Computed values

According to LAK on r²SCAN geometries, an In atom (bonded to 5 O; 1.95 Å from the defect) at an O vacancy (charge +2; the missing O was bonded to 3 In; nearest metals In at 1.9 Å, In at 2.2 Å, In at 2.5 Å, In at 3.0 Å and In at 3.2 Å) in a-InZnO (In:Zn = 2:1) (remark: such values missed their lab check, which had only other elements; a learned potential made the glass) has a ¹¹⁵In C_Q of 210 MHz.
At the DFT (r2SCAN) level, an In atom (bonded to 6 O at 2.03 to 2.62 Å) in a-InGaZnO (In:Ga:Zn = 3:2:1) (quenched sample no. 6, free of defects) (remark: such values missed their lab check, which had only other elements; a learned potential made the glass; the sign means little, as η is near 1) shows a ¹¹⁵In C_Q of -287 MHz and an asymmetry η_Q of the quadrupole coupling tensor of 0.98.